Calculated properties

[the Wannier-Mott model (on r2SCAN's masses and permittivity)] orthorhombic cobalt phosphosulfide (space group Pca21): computed exciton binding energy Eb accounted for in the optical band gap = 0.03 eV